First-principles data

| Formula | Space group | Method | Result |
|---|---|---|---|
| orthorhombic Ag$_{2}$RuLa$_{3}$ | Immm, no. 71 | r²SCAN | resistivity times mean free path along worst axis 21.4 ×10⁻¹⁶ Ω m² |
| Ca2YRh4Sb3 | P-4m2 | r²SCAN | resistivity times mean free path along worst axis 29.9 ×10⁻¹⁶ Ω m² |
| Ca2Au3Bi | P6/mmm | r²SCAN | resistivity times mean free path along worst axis 22.6 ×10⁻¹⁶ Ω m² |
| VMo3Cr4 | Pmmm | r²SCAN | resistivity times mean free path along worst axis 11.4 ×10⁻¹⁶ Ω m²; spin polarisation of current -19 % |
| hexagonal Tc$_{2}$InBa$_{3}$O$_{9}$ | P6$_{3}$/mmc, no. 194 | r²SCAN | resistivity times mean free path along worst axis 863 ×10⁻¹⁶ Ω m² |
| tetragonal PtRuTi$_{2}$ | P4/mmm, no. 123 | r²SCAN | resistivity times mean free path along worst axis 8.76 ×10⁻¹⁶ Ω m² |
| YMg5Pt | Cmcm | r²SCAN | resistivity times mean free path along worst axis 30.0 ×10⁻¹⁶ Ω m² |
| Zr3Co8Ga | R3m | r²SCAN | resistivity times mean free path along worst axis 18.0 ×10⁻¹⁶ Ω m²; spin polarisation of current 49 % |
| orthorhombic CoVB$_{2}$ | Pnma, no. 62 | r²SCAN | resistivity times mean free path along worst axis 27.0 ×10⁻¹⁶ Ω m² |
| tetragonal Ru$_{3}$CoCa$_{2}$Ge$_{4}$ | P$\bar{4}$m2, no. 115 | r²SCAN | resistivity times mean free path along worst axis 27.3 ×10⁻¹⁶ Ω m² |
| orthorhombic Sc$_{6}$PS$_{4}$ | Cmcm, no. 63 | r²SCAN | resistivity times mean free path along worst axis 29.4 ×10⁻¹⁶ Ω m² |
| tetragonal Ru$_{2}$MgB$_{2}$ | P4/mbm, no. 127 | r²SCAN | resistivity times mean free path along worst axis 23.8 ×10⁻¹⁶ Ω m² |
| orthorhombic Al$_{3}$CuYGd$_{2}$Si$_{2}$ | Amm2, no. 38 | r²SCAN | resistivity times mean free path along worst axis 31.8 ×10⁻¹⁶ Ω m² |
| tetragonal Ru$_{4}$NiHf$_{5}$ | P4/mmm, no. 123 | r²SCAN | resistivity times mean free path along worst axis 30.8 ×10⁻¹⁶ Ω m² |
| orthorhombic Cr$_{4}$Zr$_{2}$Si$_{5}$ | Ibam, no. 72 | r²SCAN | resistivity times mean free path along worst axis 68.2 ×10⁻¹⁶ Ω m² |
| monoclinic AuSc$_{3}$N | C2/c, no. 15 | r²SCAN | resistivity times mean free path along worst axis 20.6 ×10⁻¹⁶ Ω m² |
| Y6ZnSe5 | C2/m | r²SCAN | resistivity times mean free path along worst axis 30.3 ×10⁻¹⁶ Ω m² |
| orthorhombic Ga$_{4}$Rh$_{5}$Ca$_{2}$ | Fmmm, no. 69 | r²SCAN | resistivity times mean free path along worst axis 34.0 ×10⁻¹⁶ Ω m² |
| monoclinic Ta$_{6}$CrC$_{3}$S$_{6}$ | C2/m, no. 12 | r²SCAN | resistivity times mean free path along worst axis 83.9 ×10⁻¹⁶ Ω m² |
| monoclinic Zr$_{2}$CN | C2/c, no. 15 | r²SCAN | resistivity times mean free path along worst axis 14.2 ×10⁻¹⁶ Ω m² |
| orthorhombic Zr$_{7}$Hf | Immm, no. 71 | r²SCAN | resistivity times mean free path along worst axis 19.1 ×10⁻¹⁶ Ω m² |
| tetragonal LaBaB$_{12}$ | P4/mmm, no. 123 | r²SCAN | resistivity times mean free path along worst axis 34.6 ×10⁻¹⁶ Ω m² |
| orthorhombic V$_{4}$HfB$_{2}$ | Cmmm, no. 65 | r²SCAN | resistivity times mean free path along worst axis 15.5 ×10⁻¹⁶ Ω m²; spin polarisation of current 0.0 % |
| LiAcPt2Ge2 | P-3m1 | r²SCAN | resistivity times mean free path along worst axis 38.8 ×10⁻¹⁶ Ω m² |